{"compound": "Si₀.₅Ge₀.₅(100)-(2×1) with one H per dimer atom", "system": "etch step (*Si)2(*SiH)GeH + H2O2(g) → (*Si)(*SiH)GeH(OH) + *Si(OH) (H2O2 breaking the Ge-Si back bond), starting geometry around one Ge atom: Ge-H bond of 1.54 Å, Ge-Si bonds of 2.40, 2.41 and 2.44 Å, in a cell of 1.22 nm²", "method": "HSE06-D3(BJ)//r2SCAN+rVV10", "remark": "not checked against measurements; one random arrangement of the alloy", "adsorption energy E_ads prior to reaction, with negative values for exothermic adsorption [eV]": -0.27, "reaction energy from the separated reactants to the product [eV]": -3.35}
{"compound": "Si(111) terminated with one H per outermost Si atom", "system": "etch step (*Si)SiH2Cl + H(g) → *Si• + SiH3Cl(g) (H• breaking the last Si-Si back bond), 1.15 nm^2 surface supercell", "method": "rev-vdW-DF2//r2SCAN+rVV10", "remark": "not checked against measurements", "adsorption energy E_ads prior to reaction, with negative values for exothermic adsorption [eV]": -0.04, "energy of reaction between the separated reactants and the separated products [eV]": -1.01, "ΔE_rxn (separated reactants → adsorbed products, before desorption) [eV]": -1.28, "energy to desorb the gaseous product [eV]": 0.27}
{"compound": "hydroxylated α-Al2O3(0001), with 15.3 bridging OH per nm²", "system": "reaction O-H* + Hf(NEt2)4 → O-Hf(NEt2)3* + HNEt2 (first ligand exchange), 1.37 nm² cell", "method": "RPBE//r2SCAN+rVV10", "remark": "not checked against measurements", "E_ads of the unreacted molecule (negative = bound) [eV]": 0.69, "reaction energy ΔE, separated reactants → separated products, at the most favorable site found [eV]": 0.24, "ΔE_rxn from the separated reactants to the adsorbed products, prior to desorption [eV]": 2.78}
{"compound": "a-HfO₂ surface, no adsorbates", "system": "etch step *HfBr2 + HBr(g) → *HfBr2-Br + H (on 1 O) (HBr splitting its H-Br bond; once the site has reacted with 2 HBr), 1.19 nm^2 surface supercell", "method": "HSE06-D3(BJ)//r2SCAN+rVV10", "remark": "not checked against measurements; one patch of a glass that a learned potential made", "adsorption energy E_ads prior to reaction, with negative values for exothermic adsorption [eV]": -0.56}
{"compound": "Ge(100)-(2×1), with one Cl on each dimer atom", "system": "etch step (*Ge)GeCl3 + H(g) → *Ge• + GeHCl3(g) (H• breaking the last Ge-Ge back bond; once the site has reacted with 2 Cl2), 1.28 nm² cell", "method": "HSE06-D3(BJ)//r2SCAN+rVV10 with a ωB97M-V cluster correction", "remark": "not checked against measurements; includes the strain of a crowded layer", "adsorption energy E_ads prior to reaction, with negative values for exothermic adsorption [eV]": 0.03}
{"compound": "α-cristobalite SiO2(101) with 4.9 Si-H per nm²", "system": "etch step (*O)3SiH + HF(g) → (*O)3SiF + H2(g) (HF replacing H), supercell cross-section 1.63 nm²", "method": "r2SCAN+rVV10", "remark": "not checked against measurements", "adsorption energy ΔE_ads of the unreacted species (more negative = more strongly bound) [eV]": -0.35, "net energy change from isolated reactants to isolated products [eV]": -1.50, "ΔE (separated reactants → adsorbed products) [eV]": -1.57, "E_des of the gaseous product [eV]": 0.06}
{"compound": "amorphous HfF4", "system": "ligand transfer F* + AlCl(CH3)2 → Cl* + AlF(CH3)2, which hands Cl to a top Hf atom (originally bonded to 6 F), 1.39 nm² cell", "method": "r2SCAN+rVV10", "remark": "not checked against measurements; a ligand has nearly transferred in the adsorbed state; one site of one small amorphous model", "adsorption energy E_ads prior to reaction, with negative values for exothermic adsorption [eV]": -1.83}
{"compound": "β-Si₃N₄(0001) with NH₂ and NH coverages of 6.0 and 6.0 nm⁻²", "system": "etch step (*N)2(*NH)SiCl + HF(g) → (*N)2SiClF···*NH2 (HF adding across the Si-N back bond (to *NH)), supercell cross-section 1.50 nm²", "method": "HSE06-D3(BJ)//r2SCAN+rVV10 with a ωB97M-V cluster correction", "remark": "not checked against measurements", "adsorption energy ΔE_ads of the unreacted species (more negative = more strongly bound) [eV]": -0.71, "reaction energy from separated reactants to product [eV]": 0.31}
{"compound": "GaN(0001), with three F for every four top Ga atoms", "system": "etch step *GaF + HF(g) → *GaF-F + H (on 1 N) (HF splitting its H-F bond), reactant-state bonds at one N centre: r(N–Ga) = 1.95/1.95/1.95/1.97 Å, cell area = 1.05 nm²", "method": "RPBE//r2SCAN+rVV10", "remark": "not checked against measurements; the polar slab has an unscreened field", "adsorption energy E_ads prior to reaction, with negative values for exothermic adsorption [eV]": -0.44, "reaction energy from the separated reactants to the product [eV]": 0.34}
{"compound": "amorphous Ta2O5 with 4.7 OH per nm²", "system": "reaction O-H* + ZrCp(NMe2)3 → O-Zr(C5H5)(NMe2)2* + HNMe2 (first ligand exchange), 1.27 nm² cell", "method": "RPBE//r2SCAN+rVV10", "remark": "not checked against measurements; one patch of a glass that a learned potential made", "E_ads of the unreacted molecule (negative = bound) [eV]": 0.24, "E(separated products) − E(separated reactants) [eV]": -1.15, "reaction energy ΔE, separated reactants → separated products, at the most favorable site found [eV]": -1.02, "ΔE_rxn from the separated reactants to the adsorbed products, prior to desorption [eV]": -0.78, "desorption energy of the volatile product [eV]": -0.38}
{"compound": "hydroxylated monoclinic ZrO2(-111), with 2.3 terminal OH, 2.3 bridging OH and 2.3 H2O per nm²", "system": "etch step *Zr + *OH + HF(g) → *Zr-F + H2O(g) (HF turning OH into H2O), supercell cross-section 1.33 nm²", "method": "rev-vdW-DF2//r2SCAN+rVV10", "remark": "not checked against measurements", "adsorption energy ΔE_ads of the unreacted species (more negative = more strongly bound) [eV]": -0.80, "net energy change from isolated reactants to isolated products [eV]": -0.30, "reaction energy ΔE at the most favourable site found (isolated reactants to isolated products) [eV]": -0.47, "ΔE (separated reactants → adsorbed products) [eV]": -1.35}
{"compound": "clean AlN(101̄0)", "system": "etch step *AlCl2 + Cl2(g) → *AlCl2-Cl + Cl (on 1 Al and 1 N) (Cl2 splitting its Cl-Cl bond; once the site has reacted with 2 Cl2), 0.93 nm^2 surface supercell", "method": "rev-vdW-DF2//r2SCAN+rVV10", "remark": "not checked against measurements", "adsorption energy E_ads prior to reaction, with negative values for exothermic adsorption [eV]": -1.19}